compound & case & method & remark & 0 K thermochemical threshold energy [eV] \\
\hline
the gas-phase dissociative ionization e⁻ + IrH(CO)3 → Ir(CO)3⁺ + H + 2 e⁻ & - & CCSD(T)//ωB97X-D3(BJ) & not checked against measurements & 11.00 \\
the gas-phase ion-pair formation e⁻ + CrBr2 → CrBr⁺ + Br⁻ + e⁻ & - & ωB97M-V//ωB97X-D3(BJ) & not checked against measurements & 8.02 \\
the gas-phase dissociative electron attachment e⁻ + CHCl=CHCl → CHClCCl + H⁻ & parent molecule: (Z)-1,2-dichloroethylene & ωB97M-V//ωB97X-D3(BJ) & not checked against measurements & 3.91 \\
gas-phase dissociative ionization e⁻ + InMe(NH2) → InMe + NH2⁺ + 2 e⁻ & - & r2SCAN-D4//ωB97X-D3(BJ) & not checked against measurements & 12.75 \\
gas-phase electron-impact dissociative ionization e + SnOI → SnO⁺ + I + 2e & - & r2SCAN-D4//ωB97X-D3(BJ) & not checked against measurements & 10.57 \\
SiCl2Br⁻ formation by electron attachment to gas-phase SiCl2Br2 with loss of a neutral bromine atom & - & ωB97M-V//ωB97X-D3(BJ) & not checked against measurements & 0.76 \\
gas-phase ion-pair formation e⁻ + SnCl3(OPh) → SnCl2(OPh)⁺ (rearranged) + Cl⁻ + e⁻ & - & PBE0-D3(BJ)//ωB97X-D3(BJ) & not checked against measurements & 7.28 \\
the gas-phase dissociative electron attachment e⁻ + MoOClI → MoClI⁻ + O & - & PBE0-D3(BJ)//ωB97X-D3(BJ) & not checked against measurements & 3.77 \\
gas-phase dissociative electron attachment e⁻ + ZrCl3(NHtBu) → ZrCl2(NHtBu) + Cl⁻ & - & PBE0-D3(BJ)//ωB97X-D3(BJ) & not checked against measurements & 1.46 \\
gas-phase dissociative ionization e⁻ + SiMe(NEt2) → Si(NEt2)⁺ + CH3 + 2 e⁻ & - & PBE0-D3(BJ)//ωB97X-D3(BJ) & not checked against measurements & 9.10 \\
gas-phase dissociative ionization e⁻ + MoCpH(CO) → MoCpH + CO⁺ + 2 e⁻ & - & r2SCAN-D4//ωB97X-D3(BJ) & not checked against measurements; a ground state's spin is unsure & 15.92 \\
GeHBr⁻ formation by electron attachment to gas-phase GeH2Br with loss of a neutral hydrogen atom & - & r2SCAN-D4//ωB97X-D3(BJ) & not checked against measurements & 0.52 \\
gas-phase ion-pair formation e⁻ + SnMe(NH2)3 → SnMe(NH2)2⁺ + NH2⁻ + e⁻ & - & ωB97M-V//ωB97X-D3(BJ) & not checked against measurements & 8.79 \\
gas-phase dissociative electron attachment e⁻ + SiCl2(OiPr) → SiCl2⁻ + OiPr & - & ωB97M-V//ωB97X-D3(BJ) & not checked against measurements & 1.87 \\
gas-phase EI fragmentation pathway GaCl3(OH2) + e⁻ → GaCl2(OH2) + Cl⁺ + 2e⁻ & - & r2SCAN-D4//ωB97X-D3(BJ) & not checked against measurements & 17.28 \\
the gas-phase dissociative ionization e⁻ + Zr(MeCp)(OMe) → Zr(OMe)⁺ + MeCp + 2 e⁻ & - & B2GP-PLYP-D3(BJ)//ωB97X-D3(BJ) & not checked against measurements & 10.50 \\
gas-phase dissociative ionization e⁻ + BCl2(NHMe) → BCl2 + NHMe⁺ (rearranged) + 2 e⁻ & - & B2GP-PLYP-D3(BJ)//ωB97X-D3(BJ) & not checked against measurements & 11.52 \\
the gas-phase ion-pair formation e⁻ + ZrCpMe2 → ZrCpMe⁺ + CH3⁻ + e⁻ & - & B2GP-PLYP-D3(BJ)//ωB97X-D3(BJ) & not checked against measurements & 8.77 \\
gas-phase EI fragmentation pathway AlH3(NH3) + e⁻ → AlH2(NH3) + H⁺ + 2e⁻ & - & ωB97M-V//ωB97X-D3(BJ) & not checked against measurements & 17.28 \\
gas-phase dissociative ionization e⁻ + Se(SiMe3)F → SeF + SiMe3⁺ + 2 e⁻ & - & ωB97M-V//ωB97X-D3(BJ) & not checked against measurements & 9.44 \\
electron-impact dissociative attachment of MoH6 gas forming MoH5 and H⁻ & - & r2SCAN-D4//ωB97X-D3(BJ) & not checked against measurements & 1.86 \\
gas-phase EI fragmentation pathway WOCl2 + e⁻ → WCl2 + O⁺ + 2e⁻ & - & ωB97M-V//ωB97X-D3(BJ) & not checked against measurements; a ground state's spin is unsure & 21.36 \\
dissociative (e,2e) ionization of gas-phase Ru(C4H6)(CO) to CO⁺ and neutral Ru(C4H6) & ligand: butadiene & ωB97M-V//ωB97X-D3(BJ) & not checked against measurements & 16.28 \\
gas-phase electron-impact dissociative ionization e + SiH2BrI → SiH2Br⁺ + I + 2e & - & B2GP-PLYP-D3(BJ)//ωB97X-D3(BJ) & not checked against measurements & 10.83 \\
gas-phase dissociative electron attachment e⁻ + TiCl3(OSiMe3) → TiCl2(OSiMe3) + Cl⁻ & - & r2SCAN-D4//ωB97X-D3(BJ) & not checked against measurements & 0.72 \\
the gas-phase dissociative ionization e⁻ + WO2Me2 → W(O)Me2⁺ + O + 2 e⁻ & - & r2SCAN-D4//ωB97X-D3(BJ) & not checked against measurements & 15.09 \\
electron-impact dissociative attachment of AsO2Cl gas forming AsOCl and O⁻ & - & ωB97M-V//ωB97X-D3(BJ) & not checked against measurements & 1.19 \\
gas-phase dissociative electron attachment e⁻ + SiCl(OMe) → SiCl + OCH3⁻ & - & r2SCAN-D4//ωB97X-D3(BJ) & not checked against measurements & 3.16 \\
gas-phase EI fragmentation pathway ZnCl2(OH2) + e⁻ → ZnCl(OH2) + Cl⁺ + 2e⁻ & - & B2GP-PLYP-D3(BJ)//ωB97X-D3(BJ) & not checked against measurements & 17.39 \\
the gas-phase dissociative electron attachment e⁻ + Hf(MeCp)2Me(OMe) → Hf(MeCp)2(OMe)⁻ + CH3 & - & B2GP-PLYP-D3(BJ)//ωB97X-D3(BJ) & not checked against measurements & 2.67 \\
gas-phase electron-impact dissociative ionization e + C2H5 → C2H4⁺ + H + 2e & parent molecule: ethyl radical & B2GP-PLYP-D3(BJ)//ωB97X-D3(BJ) & not checked against measurements & 11.80 \\
gas-phase dissociative ionization e⁻ + InCl(OiPr) → InCl + OiPr⁺ (rearranged) + 2 e⁻ & - & ωB97M-V//ωB97X-D3(BJ) & not checked against measurements & 6.68 \\